Computed values

hexagonal Co (P6₃/mmc, No. 194), (0001) cleavage through a layer of interstitial B, 4.78 B atoms/nm² (1 per 4 primitive surface cells), charge-neutral supercell, cleaved between atomic layers 1.98 Å apart
functional: RPBE on rescaled PBEsol geometries
remark: not checked against measurements
change in rigid work of separation per B atom relative to the pure crystal: 0.36 eV
critical cleavage stress σ_c for rigid separation, estimated at the PBEsol peak-stress opening: 30.9 GPa
relative change in peak traction with respect to the pure crystal, estimated at the PBEsol peak opening: 6.8 %

hexagonal tantalum nitride TaN (P6̄m2, No. 187), (101̄0) cleavage through a layer of interstitial B, WC-type, 1/4 B per primitive surface cell (2.95 per nm²), neutral, cleavage plane between layers spaced 1.70 Å, one side N-terminated, the other Ta-terminated
functional: r²SCAN+rVV10 on r²SCAN geometries
remark: not checked against measurements; r2SCAN probably overstates the clean faces' magnetism
change in rigid work of separation per B atom relative to the pure crystal: -2.31 eV
critical stress σ_c for rigid cleavage, estimated at the r²SCAN peak-stress opening: 61.0 GPa
relative change in cohesive strength vs. the pure crystal (estimated at the r2SCAN peak-stress separation): -6.2 %